Computed values

clean W(110), reaction Ru(tmm)(CO)3 → C7H5O3Ru* + H* (by C-H scission; Ru(tmm)(CO)3 = tricarbonyl(trimethylenemethane)ruthenium) at a full inhibitor layer of ethanol (bound by EtOH → C2H5O* + ½ H2; 6.7 per nm²), lateral cell area 1.48 nm², under 10 Pa of gas by transition-state theory on optB88-vdW//r2SCAN+rVV10 (remark: not checked against measurements; from a constrained structure, not a true saddle; the inhibitors move aside, over an unknown barrier; the top may be a constrained point on the way into the layer; with estimated vibrations) => log10 of the net rate per site in s⁻¹ at 150 °C, for this reaction in the absence of competing ones -42.7, log10 of the net rate per site in s⁻¹ at 250 °C, for this reaction in the absence of competing ones -35.3, log10 of the net rate per site in s⁻¹ at 350 °C, for this reaction in the absence of competing ones -30.2
a free-standing (111) film of 2 cation layers cut from polar orthorhombic (Pca21) Hf0.5Zr0.5O2, polar axis c, Hf and Zr in alternate planes, with 1 × (F⁻ added on the positive face and O replaced by F on the negative face) per 45 Å² cell by r2SCAN on r2SCAN+rVV10 geometries (remark: not checked against measurements) => surface formation energy (mean of both faces, relative to the crystal and free HF and H2O at 0 K) 0.81 J/m2, formation energy relative to bulk monoclinic P21/c and gas-phase HF and H2O at 0 K 625.1 meV per cation, bulk energy of the parent phase with respect to monoclinic P21/c bulk 54.6 meV per cation, formation energy per surface charge pair from the bare film and HF, with H2O as byproduct (negative values are favorable) -2.801 eV, electron potential energy in vacuum outside the positive polar surface minus that outside the negative one 0.54 eV
anatase (titanium dioxide), interstitial Mo (Mo_i) by DD-RSH-CAM (remark: a lower state may be missing; less sure for a partly filled d or f shell; a charge may not be stable; this method missed its lab check) => (4+/3+) charge transition level above the VBM 3.62 eV, (4+/3+) charge transition level below the CBM 1.04 eV, (3+/2+) charge transition level above the VBM 3.69 eV, (3+/2+) charge transition level below the CBM 0.97 eV
fragmentation of an isolated CF3OCH3 molecule into CF3O⁻ and CH3 upon electron attachment, parent molecule: methyl trifluoromethyl ether by PBE0-D3(BJ)//ωB97X-D3(BJ) (remark: not checked against measurements) => thermochemical threshold at 0 K -0.35 eV
Si3N4 on GaN(1-100), Si atom (bonded to 4 N at 1.69 to 1.77 Å; 5.4 Å into the amorphous Si3N4 from the interface) in a stack by HSE (remark: one small model of the interface) => ground-state Si partial charge from intrinsic atomic orbitals 1.47 e
the gas-phase reaction Al(CH2CHCH2)(N(CH3)2)2 → AlH(CH2CHCH2)(N(CH3)2) + CH3NCH2 by optB88-vdW//PBE0-D3(BJ) (remark: the same calculation in ωB97M-V missed its lab check on main-group barriers; the saddle lies below the separated products) => ΔH‡ at 298 K for one step 148.5 kJ mol⁻¹
gaseous BH2Et, name: ethylborane by binary-encounter-Bethe (BEB) theory on Hartree-Fock orbitals with an ωB97M-V threshold (remark: not checked against measurements) => total electron-impact ionization cross section at 12 eV 0.0690 Å², total electron-impact ionization cross section at 15 eV 0.764 Å², total electron-impact ionization cross section at 20 eV 2.65 Å², total electron-impact ionization cross section at 30 eV 5.50 Å², total electron-impact ionization cross section at 50 eV 7.79 Å², total electron-impact ionization cross section at 70 eV 8.23 Å²
underdense amorphous InGaZnO4 of density 5.53 g/cm³, O atom (bonded to 1 Ga and 2 Zn at 1.81 to 1.94 Å), melt-quench model no. 8, without defects by HSE06 on r2SCAN geometries (remark: such values missed their lab check; a learned potential made the glass) => ¹⁷O quadrupole coupling C_Q (eQV_zz/h) 4.51 MHz
alpha-quartz silica, Al substituting for Si (AlSi), charge 0, spin 1/2, about C1 symmetry, nucleus: O with 1 Si at 1.59 Å and 1 Al at 1.69 Å, 2.76 Å from the atom with the most spin by HSE (remark: HSE06, which gave the structure, may spread the hole too far) => p-projected spin magnetization within the atom's PAW sphere 0.047 electrons
amorphous hydrogenated silicon carbonitride (a-SiCN:H) containing 39 at.% hydrogen (Si36N22C28H54 model), reaction Si-C + H2S → Si-SH + H-C of one molecule with one Si-C bond, at one 1.85 Å bond picked as typical, with the attacked Si bonded to 1 H, 1 N and 2 C, and the leaving C to 1 H and 3 Si at angles of 106°, 110° and 116° to the bond, at the transition state by r2SCAN+rVV10 (remark: the glass is a bond-switching model) => distance of the departing carbon atom from the attacked silicon atom 2.09 Å, distance from the molecule-derived S to the attacked Si site 2.62 Å, distance between the attacking molecule's sulfur and the transferring hydrogen 2.30 Å, interatomic distance between the departing C and the migrating H 1.18 Å
aqueous cleavage of the Si-O bond of Si(OH)3-OSiH3 (a cluster model of SiO2) by water (helped by acetic acid), 3 additional explicit H₂O, etchant at 1 mol L⁻¹, associative reaction path by LC-ωPBE-D3(BJ)/SMD//B3LYP-D4 (remark: this method missed its lab check; the change with temperature is unreliable) => log10 of the per-bond transition state theory rate in s⁻¹ at 80 °C in 1 M etchant -0.3
activated complex in the gas-phase protolytic reaction between Ga(C2H5)3 and N2H4 that yields Ga(NH2NH)(C2H5)2 and C2H6, singlet-state reaction by ωB97X-D3(BJ) => bond-forming H···C distance 1.42 Å, Mayer bond order of the developing hydrogen–carbon bond 0.43